Computed values

Compound, Space group, System, Functional, Ionization potential [eV], lab value
zinc monoxide (ZnO), I4cm, "(110)-oriented surface, 9.0 Å thick layer", r2SCAN+rVV10, 6.15, ZnO (P63mc): ionisation energy 7.82 eV (photothreshold)